DFT results

[PBEsol] Sr4SnO6 (space group R-3c), neutral Sr interstitial, 44-atom cell, from the pure elements: defect formation enthalpy ΔH_f = 3.69 eV
[HSE06] MgZr2 (space group No. 12), (10-11) surface, 10.9 Å thick film: calculated energy band gap = 0.00 eV